First-principles data

| compound | symmetry | functional | result |
|---|---|---|---|
| MgRu2Sb | #225 | r2SCAN meta-GGA | imaginary part of the interband dielectric function at 0.5 eV 10; imaginary part of the interband dielectric function at 0.75 eV 3.0; imaginary part of the interband dielectric function at 1 eV 1.5; imaginary part of the interband dielectric function at 1.25 eV 1.9; imaginary part of the interband dielectric function at 1.5 eV 4.1; imaginary part of the interband dielectric function at 2 eV 13 |
| Y6Ge2SiTe3 | C2/m | r2SCAN+rVV10 | imaginary part of the interband dielectric function at 3 eV 8.9; imaginary part of the interband dielectric function at 5 eV 11 |
| Pd2Zn | #139 | r2SCAN meta-GGA | imaginary part of the interband dielectric function at 3 eV 8.8; imaginary part of the interband dielectric function at 5 eV 5.4 |
| CaYAl4 | #216 | r2SCAN meta-GGA | imaginary part of the interband dielectric function at 0.5 eV 94; imaginary part of the interband dielectric function at 0.75 eV 50; imaginary part of the interband dielectric function at 1 eV 27; imaginary part of the interband dielectric function at 1.25 eV 20; imaginary part of the interband dielectric function at 1.5 eV 17; imaginary part of the interband dielectric function at 2 eV 26 |
| Mg3Pd2Ga4 | #12 | r2SCAN meta-GGA | imaginary part of the interband dielectric function at 0.5 eV 80; imaginary part of the interband dielectric function at 0.75 eV 54; imaginary part of the interband dielectric function at 1 eV 39; imaginary part of the interband dielectric function at 1.25 eV 35; imaginary part of the interband dielectric function at 1.5 eV 26; imaginary part of the interband dielectric function at 2 eV 24 |
| Zr3ZnAl2 | #123 | r2SCAN meta-GGA | imaginary part of the interband dielectric function at 3 eV 15; imaginary part of the interband dielectric function at 5 eV 8.9 |
| Ca3Ag4Si2 | C2/m | r2SCAN meta-GGA | imaginary part of the interband dielectric function at 0.5 eV 54; imaginary part of the interband dielectric function at 0.75 eV 30; imaginary part of the interband dielectric function at 1 eV 24; imaginary part of the interband dielectric function at 1.25 eV 18; imaginary part of the interband dielectric function at 1.5 eV 18; imaginary part of the interband dielectric function at 2 eV 20 |
| Sr2RhCu | #38 | r2SCAN meta-GGA | imaginary part of the interband dielectric function at 0.5 eV 52; imaginary part of the interband dielectric function at 0.75 eV 33; imaginary part of the interband dielectric function at 1 eV 23; imaginary part of the interband dielectric function at 1.25 eV 17; imaginary part of the interband dielectric function at 1.5 eV 16; imaginary part of the interband dielectric function at 2 eV 13 |
| Sr2Ir2Zn3 | #12 | r2SCAN meta-GGA | imaginary part of the interband dielectric function at 3 eV 7.7; imaginary part of the interband dielectric function at 5 eV 4.2 |
| V6RhSn | Pm-3 | r2SCAN meta-GGA | imaginary part of the interband dielectric function at 3 eV 17; imaginary part of the interband dielectric function at 5 eV 9.7 |
| HfRhPtZn | #216 | r2SCAN meta-GGA | imaginary part of the interband dielectric function at 3 eV 13; imaginary part of the interband dielectric function at 5 eV 12 |
| YPdCu4 | F-43m | r2SCAN meta-GGA | imaginary part of the interband dielectric function at 3 eV 10; imaginary part of the interband dielectric function at 5 eV 8.5 |
| Ca3Ga3Si2 | #63 | r2SCAN meta-GGA | imaginary part of the interband dielectric function at 3 eV 15; imaginary part of the interband dielectric function at 5 eV 7.0 |
| PrPdPb | #189 | r2SCAN meta-GGA | imaginary part of the interband dielectric function at 3 eV 19; imaginary part of the interband dielectric function at 5 eV 8.2 |
| BaRh2P2 | #15 | r2SCAN meta-GGA | imaginary part of the interband dielectric function at 3 eV 9.4; imaginary part of the interband dielectric function at 5 eV 6.4 |
| Y2CuAg | P4/mmm | r2SCAN meta-GGA | imaginary part of the interband dielectric function at 0.5 eV 72; imaginary part of the interband dielectric function at 0.75 eV 51; imaginary part of the interband dielectric function at 1 eV 30; imaginary part of the interband dielectric function at 1.25 eV 13; imaginary part of the interband dielectric function at 1.5 eV 7.2; imaginary part of the interband dielectric function at 2 eV 6.4 |
| NiPdAg | #129 | r2SCAN meta-GGA | imaginary part of the interband dielectric function at 0.5 eV 64; imaginary part of the interband dielectric function at 0.75 eV 49; imaginary part of the interband dielectric function at 1 eV 39; imaginary part of the interband dielectric function at 1.25 eV 31; imaginary part of the interband dielectric function at 1.5 eV 21; imaginary part of the interband dielectric function at 2 eV 15 |
| Ca5YMg6 | #71 | r2SCAN meta-GGA | imaginary part of the interband dielectric function at 3 eV 7.3; imaginary part of the interband dielectric function at 5 eV 2.4 |
| YCo2Al9 | #191 | r2SCAN meta-GGA | imaginary part of the interband dielectric function at 3 eV 19; imaginary part of the interband dielectric function at 5 eV 8.4 |
| Hf3Ni2RhAl3 | #189 | r2SCAN meta-GGA | imaginary part of the interband dielectric function at 3 eV 15; imaginary part of the interband dielectric function at 5 eV 8.5 |
| Ca5YIn6 | #71 | r2SCAN meta-GGA | imaginary part of the interband dielectric function at 3 eV 8.4; imaginary part of the interband dielectric function at 5 eV 5.5 |
| Ni3Al2 | #43 | r2SCAN meta-GGA | imaginary part of the interband dielectric function at 0.5 eV 92; imaginary part of the interband dielectric function at 0.75 eV 50; imaginary part of the interband dielectric function at 1 eV 33; imaginary part of the interband dielectric function at 1.25 eV 22; imaginary part of the interband dielectric function at 1.5 eV 19; imaginary part of the interband dielectric function at 2 eV 17 |
| CrTeSe | #156 | r2SCAN+rVV10 | imaginary part of the interband dielectric function at 3 eV 8.8; imaginary part of the interband dielectric function at 5 eV 6.9 |
| Nb2W5Mo5 | #12 | r2SCAN meta-GGA | imaginary part of the interband dielectric function at 3 eV 23; imaginary part of the interband dielectric function at 5 eV 25 |
| Rh2PdGa2 | #127 | r2SCAN meta-GGA | imaginary part of the interband dielectric function at 0.5 eV 68; imaginary part of the interband dielectric function at 0.75 eV 63; imaginary part of the interband dielectric function at 1 eV 42; imaginary part of the interband dielectric function at 1.25 eV 28; imaginary part of the interband dielectric function at 1.5 eV 22; imaginary part of the interband dielectric function at 2 eV 18 |
| BaPtSn3 | #107 | r2SCAN meta-GGA | imaginary part of the interband dielectric function at 3 eV 14; imaginary part of the interband dielectric function at 5 eV 6.6 |
| ScPdP | Pnma | r2SCAN meta-GGA | imaginary part of the interband dielectric function at 0.5 eV 10; imaginary part of the interband dielectric function at 0.75 eV 16; imaginary part of the interband dielectric function at 1 eV 14; imaginary part of the interband dielectric function at 1.25 eV 14; imaginary part of the interband dielectric function at 1.5 eV 17; imaginary part of the interband dielectric function at 2 eV 22 |
| Sc2Mg2Fe | I4/mmm | r2SCAN meta-GGA | imaginary part of the interband dielectric function at 0.5 eV 58; imaginary part of the interband dielectric function at 0.75 eV 36; imaginary part of the interband dielectric function at 1 eV 31; imaginary part of the interband dielectric function at 1.25 eV 31; imaginary part of the interband dielectric function at 1.5 eV 33; imaginary part of the interband dielectric function at 2 eV 19 |
| Ba2Sr2Pt | #123 | r2SCAN meta-GGA | imaginary part of the interband dielectric function at 3 eV 5.2; imaginary part of the interband dielectric function at 5 eV 2.1 |
| Li3Sc2HfS6 | #12 | r2SCAN meta-GGA | imaginary part of the interband dielectric function at 0.5 eV 0.57; imaginary part of the interband dielectric function at 0.75 eV 0.10; imaginary part of the interband dielectric function at 1 eV 0.03; imaginary part of the interband dielectric function at 1.25 eV 0.02; imaginary part of the interband dielectric function at 1.5 eV 0.04; imaginary part of the interband dielectric function at 2 eV 0.09 |
| MgRu2Zn | #99 | r2SCAN meta-GGA | imaginary part of the interband dielectric function at 0.5 eV 16; imaginary part of the interband dielectric function at 0.75 eV 17; imaginary part of the interband dielectric function at 1 eV 23; imaginary part of the interband dielectric function at 1.25 eV 31; imaginary part of the interband dielectric function at 1.5 eV 35; imaginary part of the interband dielectric function at 2 eV 53 |
| ScMgZrZn | #99 | r2SCAN meta-GGA | imaginary part of the interband dielectric function at 0.5 eV 46; imaginary part of the interband dielectric function at 0.75 eV 38; imaginary part of the interband dielectric function at 1 eV 39; imaginary part of the interband dielectric function at 1.25 eV 35; imaginary part of the interband dielectric function at 1.5 eV 28; imaginary part of the interband dielectric function at 2 eV 21 |